DFT results

## bare Si(100), with buckled dimers (p(2×2)), one impact of a neutral 50 eV Ar atom, incident at 75° from the normal, on a line that passes 1.56 Å from Si at the top and 1.55 Å from Si 0.7 Å below the top, slab at 0 K, at the moment of the greatest force on the projectile
r2SCAN results
remark: not checked against measurements; one trajectory, not a mean
E_pot relative to the resting slab plus the isolated projectile: 4.23 eV

## clean Pt(111), one impact of a neutral 6.8 eV Xe atom, projectile launched 45° from the normal, aimed to miss one top-layer platinum atom by 1.30 Å and another by 0.93 Å, 0 K substrate, taken when the projectile feels the strongest force
RPBE on r2SCAN geometries results
remark: not checked against measurements; one trajectory, not a mean
E_pot relative to the resting slab plus the isolated projectile: 3.72 eV

## clean W(100), one impact of a neutral 15 eV He atom, incident along the normal, on a line that passes 1.41 Å from W at the top and 1.74 Å from W at the top, slab at 0 K, at the moment of the greatest force on the projectile
r2SCAN results
remark: not checked against measurements; one trajectory, not a mean
E_pot relative to the resting slab plus the isolated projectile: 14.50 eV